With PBE+D3(BJ), we obtain for a two-dimensional structure of ZrSe$_3$ [#11] (number of layers: 2) (remark: doubtful) an electronic density of states near the Fermi level (within about 0.2 eV) of 0.082 states/eV per atom.
With r2SCAN meta-GGA, we obtain for a sheet of AlB3P4 [C2/m] (1 layer) a calculated energy gap of 0.6 eV.
With HSE06 hybrid DFT, we obtain for a two-dimensional structure of ordered Sn$_{0.5}$Ge$_{0.5}$S$_{0.5}$Se$_{0.5}$ [#6] (number of layers: 4) (remark: doubtful) an E$_{vac}$ − E$_{VBM}$ of 5.3 eV.
Calculations on $\mathrm{Na_{Ca}}$ in CaMgF$_4$ [#123] (1 in every 4 substituted) with PET-OMat-S (machine-learned potential) yield a ΔE$_{sub}$ of 6.4 eV.
Calculations on WCoMo$_2$ [#12] with DFT (PBEsol) yield a mean atomic volume of 14 Å³ per atom.
Calculations on a (111)-oriented film of NiTi$_2$ (thickness ≈ 10 Å, W substituted for the outermost Ti) with SCAN yield an electronic density of states near the Fermi level (within about 0.2 eV) of 1.082 states/eV per atom.
Calculations on CsMoFeP2 [I-4m2] with PET-OMat-S (machine-learned potential) yield a G$_{VRH}$ of 14.30 GPa, a Young's modulus (Voigt–Reuss–Hill average) of 37.93 GPa, a c$_{11}$ of 46.43 GPa, a c$_{12}$ of 40.54 GPa, a c$_{13}$ of 24.84 GPa and a c$_{33}$ of 53.90 GPa.
With DFT (PBEsol), we obtain for neutral $\mathrm{Si_{W}}$ in W$_2$MoSi$_6$ [#21] (relative to the pure elements, supercell of 36 atoms) a formation energy of 4.3 eV.